| crystal | system | method | remark | result |
|---|---|---|---|---|
| (100) surface of β-ZrF<sub>4</sub> with one ZrF<sub>4</sub> unit added | reaction Zr(OCH3)3* + F* + CH3OH(g) → Zr(OCH3)4* + HF(g) at the added Zr atom (originally bonded to 6 F), cell area 1.54 nm² | ωB97M-V//r2SCAN+rVV10 | not checked against measurements | energy change on ligand uptake 0.26 eV |
| Si(CH<sub>3</sub>)<sub>4</sub> + HI → SiI(CH<sub>3</sub>)<sub>3</sub> + CH<sub>4</sub> TS (protolysis, gas phase) | singlet-state reaction | ωB97X-D3(BJ) | - | length of the forming H–C bond 1.20 Å; forming-bond H-C Mayer BO 0.58 |